Computed values

Crystal	Symmetry	Case	Theory	Result
CNTi₂	R3̄m	(112̄0) slab, 9.0-Å-thick slab	WC	theoretical band gap Eg 0.00 eV
Al₂N₅Sc₂Y	R3m	Zr_Sc defect (site 2 of 2), 1 out of 8	r2SCAN	lattice parameter a 3.124 Å; c 38.36 Å; average bond length at the dopant site (6 nearest neighbors) 2.221 Å; per-atom volume change ΔV/V0 0.135 %